At the r2SCAN level, tetragonal Fe-Co-Rh compound Fe$_{5}$CoRh$_{2}$ (space group I4/mmm) shows a log moment slope with log volume of 0.32 and a hydrostatic bulk modulus of 206 GPa. According to r2SCAN, La2ZnIn (space group Fm-3m) has a log moment slope with log volume of 5.59 and a hydrostatic bulk modulus of 48.3 GPa. According to r2SCAN, tetragonal Cr-Rh-Zn compound CrRh$_{4}$Zn$_{3}$ (space group P4/mmm) has a log moment slope with log volume of 1.12 and a hydrostatic bulk modulus of 199 GPa. According to r2SCAN, Cu3Nb2O8 (space group P-1) has a log moment slope with log volume of 0.13 and a hydrostatic bulk modulus of 97.4 GPa. At the r2SCAN level, tetragonal Sc-Zr-Ti-Bi compound ScZr$_{2}$TiBi$_{2}$ (space group I4mm) shows a log moment slope with log volume of 2.11 and a hydrostatic bulk modulus of 70.1 GPa. According to r2SCAN, tetragonal calcium cobalt nickel arsenide (Ca$_{2}$CoNi$_{3}$As$_{4}$) (space group P$\bar{4}$m2) has a log moment slope with log volume of 1.27 and a hydrostatic bulk modulus of 107 GPa. At the r2SCAN level, tetragonal strontium manganese rhodium antimonide (Sr$_{2}$MnRh$_{4}$Sb$_{3}$) (space group P$\bar{4}$m2) shows a log moment slope with log volume of 0.35 and a hydrostatic bulk modulus of 104 GPa. According to r2SCAN, tetragonal CeMo$_{2}$Si$_{2}$C (space group P4/mmm) has a log moment slope with log volume of 2.27 and a hydrostatic bulk modulus of 174 GPa.